cubic Ag2Pd2O7 (space group Fd-3m), neutral vacancy on the oxygen sublattice (VO)
functional: r²SCAN
change in net magnetic moment per vacancy: 3.27 μB